Simulation summary

Within B3LYP-D4/C-PCM with no outer waters, [Au(C2H6NO)(H2O)2]2+ in water (square planar, singlet, ligand bound by 1 alcohol O and 1 amine N; ligand, in any protonation state: ethanolamine) is found to have a distance from the most positive H to its bonded O atom of 0.977 Å, a zero-point energy of 374.6 kJ mol⁻¹ and a CN(Au) of 4.
Within B3LYP-D4/C-PCM with no outer waters, aqueous [TaO(C6H4O2)(OH)3]²⁻ (octahedral, singlet, ligand bound by 2 phenolic O; ligand, in any protonation state: catecholate) is found to have a distance from the most positive H to its bonded O atom of 0.968 Å, a zero-point energy of 332.2 kJ mol⁻¹ and a CN(Ta) of 6.
the [Pt(NO3)(OH)(H2O)2] species in an aqueous medium (square planar, singlet, ligand bound by 1 O; ligand, in any protonation state: nitrate) was studied in B3LYP-D4/C-PCM with no outer waters, where its distance from the most positive H to its bonded O atom equals 0.975 Å, its zero-point energy equals 211.7 kJ mol⁻¹ and its CN(Pt) equals 4.
[Zr(C2H4NO2)(OH)(H2O)4]2+ in water (pentagonal bipyramidal, singlet, ligand bound by 1 O on N and 1 carbonyl O, protonated at amide N; ligand, in any protonation state: acetohydroxamate) was studied in B3LYP-D4/C-PCM with no outer waters, where its distance from the most positive H to its bonded O atom equals 0.972 Å, its zero-point energy equals 467.4 kJ mol⁻¹ and its CN(Zr) equals 7.
[Pb(C2H3N3)2(H2O)3]2+ in water (roughly square pyramidal, singlet, ligand bound by 2 ring N, protonated at ring N ×2; ligand, in any protonation state: 1,2,4-triazole) was studied in B3LYP-D4/C-PCM with no outer waters, where its distance from the most positive H to its bonded O atom equals 0.971 Å, its zero-point energy equals 511.3 kJ mol⁻¹ and its CN(Pb) equals 5.
Within B3LYP-D4/C-PCM with no outer waters, aqueous [MoO(C6H4O2)(C6H5O2)2] (distorted octahedral, singlet, ligand bound by 4 phenolic O and 1 phenolic OH, protonated at coordinated phenolic O and phenolic O; ligand, in any protonation state: catecholate) is found to have a distance from the most positive H to its bonded O atom of 0.972 Å, a zero-point energy of 760.9 kJ mol⁻¹ and a CN(Mo) of 6.